Calculated properties

## Mo-doped Zn₂SnO₄ (P₄₁₂₂) with 3.12% of the Zn sites substituted (7.7×10²⁰ cm⁻³), neutral dopant in a periodic supercell, site coordinated by 6 O, undoped r2SCAN lattice parameters, without SOC
TASK on r2SCAN geometries results
remark: not checked against measurements
ε_F − ε_c for rigid undoped-host bands at matched electron concentration: 0.888 eV
rigid-band DOS at E_F of the host at the same n-type carrier concentration: 1.6e+21 per eV per cm³

## Sn-doped BAs (F-43m, 5.7×10²⁰ cm⁻³, 1.56% of B sites substituted), periodic neutral impurities, r2SCAN lattice of the undoped host, spin-orbit coupling neglected
HSE06 on r2SCAN geometries results
remark: not checked against measurements
ε_F − ε_c for rigid undoped-host bands at matched electron concentration: 0.205 eV
rigid-band DOS at E_F of the host at the same n-type carrier concentration: 4.5e+21 per eV per cm³

## In_Cd-doped wurtzite CdSe (P63mc, 2.78% of Cd sites, 4.9×10²⁰ cm⁻³), neutral dopants in a periodic supercell, lattice constants fixed at the undoped r2SCAN+rVV10 values, without SOC
HSE06 on r2SCAN geometries results
remark: not checked against measurements
Fermi energy measured from the bottom of the conduction band in the dopant-free host with as many added electrons and a uniform neutralizing background: 1.124 eV

## S-doped 3C-SiC (F-43m, 7.6×10²⁰ cm⁻³, 1.56% of Si sites substituted), periodic doping, neutral charge state, lattice vectors held at pristine r2SCAN values, -43m symmetry at the dopant, SOC off
LAK on r2SCAN geometries results
remark: not checked against measurements; another form is close in energy, and other methods may prefer it
Fermi energy measured from the bottom of the conduction band: 0.555 eV